Simulation summary

When HfTaGe (space group Pnma) is calculated with WC, the density of states within about 0.4 eV of the Fermi energy is 0.490 states/eV per atom.
We ran rVV10 on orthorhombic WSnS$_4$ (space group Pmmn, orthorhombic) and found that its density of states within about 0.4 eV of the Fermi energy is 0.395 states/eV per atom, its modulus of rigidity (Hill average) is 16.71 GPa, its aggregate Young's modulus Y (VRH) is 43.78 GPa and its Poisson's ratio from the Hill-averaged bulk and shear moduli is 0.310.